{"compound": "sapphire (aluminum oxide)", "system": "(O_i + O_i) complex, charge +1, spin 1/2, about C1 symmetry, nucleus: Al with 5 O at 1.77 to 2.11 Å, 2.48 Å from the atom with the most spin", "method": "PBEsol on HSE06 geometries", "remark": "the isotropic part lacks core polarization", "isotropic ²⁷Al HFCC [MHz]": -2.67, "²⁷Al dipolar hyperfine coupling b (A∥ = a_iso + 2b) [MHz]": 0.71}
{"compound": "2H-aluminum nitride", "system": "V_N defect, charge 0, spin 1/2, about Cs symmetry, nucleus: Al with 3 N at 1.89 to 1.93 Å, 3.12 Å from the atom with the most spin, mean of 3 alike", "method": "DD-PBE0 on HSE06 geometries", "remark": "the isotropic part lacks core polarization", "isotropic ²⁷Al HFCC [MHz]": 164, "²⁷Al dipolar hyperfine coupling b (A∥ = a_iso + 2b) [MHz]": 13.9}